DFT results

Formula	Symmetry	System	Theory	Result
molybdenum monocarbide (MoC)	-	(101̄0) slab, with a thickness of about 10 Å	DFT-r2SCAN	work function 4.43 eV
CoFe₅Ni₂	Cmm2, #35	-	vdW-DF-cx	density of states within about 0.2 eV of the Fermi level 1.045 states/eV per atom; spin polarisation near the Fermi level -17.53 %; largest spin moment on one atom 2.567 μB